First-principles data

Formula, System, Theory, Remark, Share of the conduction band minimum on layer 2 from the bottom [%], Share of the conduction band minimum on layer 3 from the bottom [%]
"a stack of MoSe2, WSe2 and MoSe2 (bottom to top) in AbA CaC AcA stacking", "sites lettered from the bottom, anions in capitals, strained to a common lattice", r2SCAN+rVV10, not checked against measurements, 0.00, 100